DFT results

Q: What does r2SCAN-D4//ωB97X-D3(BJ) give for the gas-phase reaction WBr5 + H2O2 → W(OOH)Br4 + HBr (remark: the same calculation in ωB97M-V missed its lab check on transition metals' reaction enthalpies; strong spin-orbit coupling is left out)?
A: The enthalpy of reaction at 298 K is -32.5 kJ mol⁻¹.

Q: What does r2SCAN-D4//ωB97X-D3(BJ) give for the silylation channel of the gas-phase YCl3 + Si2Cl6 reaction leading to Y(SiCl3)Cl2 + SiCl4 (remark: not checked against measurements; a species has a lower isomer; an atom bridges the metal and another atom in the product)?
A: The enthalpy of reaction at 298 K is 62.2 kJ mol⁻¹.

Task: estimate the PW6B95-D3(BJ)//ωB97X-D3(BJ) result for the gas-phase reaction Si(CH3)3(NHSi(CH3)3) + Si(NH2)(OSiH3)3 → Si(CH3)3(NH2) + Si(CH3)3(NHSi(OSiH3)3) (second reactant: a molecular model of an amino group on oxide; surface modeled: silicon oxynitride) (remark: not checked against measurements).
Answer: enthalpy of reaction at 298 K -6.6 kJ mol⁻¹

Q: What does RPBE//PBE0-D3(BJ) give for the gas-phase reaction CH2CNCCH → CH2CN + CHC (remark: not checked against measurements)?
A: The reaction enthalpy at 298 K is 353.4 kJ mol⁻¹.

Q: What does r2SCAN-D4//ωB97X-D3(BJ) give for the gas-phase silylation Rh(MeCp)(chd) + SiH4 → Rh(SiH3)(chd) + MeCpH (MeCpH: 1-methylcyclopentadiene, chd: 1,3-cyclohexadiene) (remark: not checked against measurements)?
A: The enthalpy of reaction at 298 K is 195.9 kJ mol⁻¹.

Task: estimate the PW6B95-D3(BJ)//ωB97X-D3(BJ) result for the gas-phase reaction RhCl(PF3)2 + H2O2 → Rh(OOH)(PF3)2 + HCl (remark: the same calculation in ωB97M-V missed its lab check on transition metals' reaction enthalpies).
Answer: enthalpy of reaction at 298 K 26.0 kJ mol⁻¹

Q: What does PBE0-D3(BJ)//ωB97X-D3(BJ) give for the gas-phase reaction Si(CH3)4 + HBr → SiBr(CH3)3 + CH4?
A: The enthalpy of reaction at 298 K is -111.4 kJ mol⁻¹.

Q: What does ωB97M-V//ωB97X-D3(BJ) give for the gas-phase oxidative addition of HF to RhCl(PF3) to form RhHClF(PF3) (remark: this method missed its lab check on transition metals' reaction enthalpies)?
A: The enthalpy of reaction at 298 K is -31.6 kJ mol⁻¹, the reaction Gibbs free energy (T = 100 °C, p = 1 bar) is 21.7 kJ mol⁻¹, the reaction Gibbs free energy (T = 200 °C, p = 1 bar) is 36.0 kJ mol⁻¹, the reaction Gibbs free energy (T = 300 °C, p = 1 bar) is 50.2 kJ mol⁻¹ and the reaction Gibbs free energy (T = 400 °C, p = 1 bar) is 64.4 kJ mol⁻¹.

Q: What does ωB97M-V//ωB97X-D3(BJ) give for the metathesis reaction ScBr3 + In(CH3)3 → Sc(CH3)Br2 + In(CH3)2Br in the gas phase (remark: not checked against measurements)?
A: The enthalpy of reaction at 298 K is 34.9 kJ mol⁻¹, the reaction Gibbs free energy (T = 100 °C, p = 1 bar) is 29.2 kJ mol⁻¹, the reaction Gibbs free energy (T = 200 °C, p = 1 bar) is 27.5 kJ mol⁻¹, the reaction Gibbs free energy (T = 300 °C, p = 1 bar) is 25.7 kJ mol⁻¹ and the reaction Gibbs free energy (T = 400 °C, p = 1 bar) is 23.9 kJ mol⁻¹.

Q: What does ωB97M-V//ωB97X-D3(BJ) give for the gas-phase ligand exchange Cu(iPr-amd) + Al(N(CH3)2)3 → Cu(N(CH3)2) + Al(N(CH3)2)2(iPr-amd) (iPr-amd: N,N'-diisopropylacetamidinate) (remark: not checked against measurements)?
A: The enthalpy of reaction at 298 K is -23.1 kJ mol⁻¹, the reaction Gibbs free energy (T = 100 °C, p = 1 bar) is -25.8 kJ mol⁻¹, the reaction Gibbs free energy (T = 200 °C, p = 1 bar) is -26.0 kJ mol⁻¹, the reaction Gibbs free energy (T = 300 °C, p = 1 bar) is -26.0 kJ mol⁻¹ and the reaction Gibbs free energy (T = 400 °C, p = 1 bar) is -26.0 kJ mol⁻¹.

Q: What does PW6B95-D3(BJ)//ωB97X-D3(BJ) give for the gas-phase oxidative addition of N2H4 to Pt(CH3)2(CO) to form Pt(CH3)2(NH2)2(CO) (remark: the same calculation in ωB97M-V missed its lab check on transition metals' reaction enthalpies)?
A: The enthalpy of reaction at 298 K is -44.5 kJ mol⁻¹.

Task: estimate the PBE0-D3(BJ)//ωB97X-D3(BJ) result for the gas-phase abstraction Pt(MeCp)(CH3)3 + Br → Pt(cyclo[C(CH2)CHCHCHCH])(CH3)3 + HBr (remark: the same calculation in ωB97M-V missed its lab check on transition metals' reaction enthalpies).
Answer: enthalpy of reaction at 298 K 12.4 kJ mol⁻¹